First-principles data

| formula | symmetry | theory | result |
|---|---|---|---|
| VMnP | P-62m | r2SCAN | abs. cross section per particle volume (small sphere in water, 400–700 nm) 15 μm²/μm³; abs. cross section per particle volume (small sphere in water, 700–1350 nm) 3.8 μm²/μm³ |
| Al5Pt2Ca | Immm, #71 | r2SCAN | density of states at the Fermi level 0.27 per eV per atom |